orthorhombic Ba₄Ni [No. 43], neutral Ba self-interstitial (Baᵢ), 30-atom cell / PBEsol / electronic DOS in a window of about ±0.4 eV centered on the Fermi energy: 1.078 states/eV per atom
delta-AuSn, Pd on the Au site (Pd(Au)), 1 in 16 / r2SCAN / electronic DOS in a window of about ±0.4 eV centered on the Fermi energy: 0.325 states/eV per atom